compound  symmetry  case  theory  lattice thermal conductivity along c at 300 K by the Boltzmann equation in r2SCAN+U [W/(m K)]
Lu3BiMo2O12  P2/c  temperature: 300  r2SCAN+U  2.87